First-principles data

rock-salt PbSe [Fm-3m] by HSE06 -> electronic contribution to the dielectric constant 16.6, refraction index 4.07, n_max − n_min 0.000, sub-bandgap reflectance 0.367, αe 11.6 Å³ per formula unit [experiment: electronic permittivity = 25 (optical frequency), refractive index = 4.7 (at 10600 nm, 298 K)]
YSbO4 [C2/c, No. 15] by r²SCAN -> electronic contribution to the dielectric constant 4.04, ε0 − ε∞ 9.50, refraction index 2.01, n_max − n_min 0.091, sub-bandgap reflectance 0.113, αe 8.95 Å³ per formula unit
MnSO3 [P21/c] by HSE06 -> electronic contribution to the dielectric constant 2.94, refraction index 1.72, n_max − n_min 0.068, sub-bandgap reflectance 0.069, αe 6.35 Å³ per formula unit
CaCs2F4 [I4/mmm, No. 139] by r²SCAN -> electronic contribution to the dielectric constant 2.24, ε0 − ε∞ 6.08, refraction index 1.50, n_max − n_min 0.005, sub-bandgap reflectance 0.039, αe 10.4 Å³ per formula unit